Simulation summary

## H loss from cyclo[C(CH2)CHCHCHCH]* to the surface, giving cyclo[C(CH)CHCHCHCH]* + H*, on Rh(100)
r²SCAN+rVV10//rev-vdW-DF2 results
remark: the same calculation in rev-vdW-DF2 missed its lab check
barrier height from the adsorbed reactant to the transition state: 0.83 eV
E_TS relative to the gas-phase reactant: -3.74 eV

## reaction Pt(CH3)3(Cp)* → Pt(CH3)3* + (Cp)* on Si-terminated PtSi(011) (axes b < a < c) precovered with 2.5 H per nm², slab cell with a surface area of 1.58 nm²
RPBE//rev-vdW-DF2 results
remark: the path may rise further; only an estimate, as no saddle converged; the reactant is unbound in this method, so this means little
barrier height from the adsorbed reactant to the transition state: 0.41 eV

## formation of 2 NH2* from N2H4* on Mo(321) with acac preadsorbed at an areal density of 1.8 nm⁻², 1.67 nm² cell, acac: acetylacetonate
optB88-vdW//rev-vdW-DF2 results
remark: the same calculation in rev-vdW-DF2 missed its lab check on clean surfaces' barriers; the layer has a lower arrangement that the search missed
barrier height from the adsorbed reactant to the transition state: 0.11 eV
reverse E_a relative to isolated adsorbed products: 3.63 eV

## reaction Mo((CH3)3CN)2(N(CH3)2)2* → Mo((CH3)3CN)2(N(CH3)2)* + N(CH3)2* on Si-terminated tetragonal MoSi2(112) precovered with 4.8 Cl per nm², slab cell with a surface area of 1.65 nm²
rev-vdW-DF2 results
remark: this method missed its lab check on clean surfaces' barriers; the surface itself rearranges; the layer rearranges into a higher form than its reference, and a lower one may exist
barrier height from the adsorbed reactant to the transition state: 1.14 eV